Simulation summary

With CCSD(T)-corrected RPA+rSE//r2SCAN+rVV10, we obtain for SiCl₄ adsorbed on bare α-quartz SiO₂(0001) with siloxane-bridge termination (molecular adsorption, coverage 0.70 nm⁻²) (remark: not checked against measurements) an adsorption energy (negative if bound) of -0.30 eV.
Calculations on EtSH adsorbed on Si(100)-(2×1), with one OH and one H on each dimer, and every OH on the same side of the row (molecular adsorption, coverage 0.85 nm⁻²) with ωB97M-V//r2SCAN+rVV10 (remark: not checked against measurements) yield an adsorption energy (negative if bound) of -0.53 eV.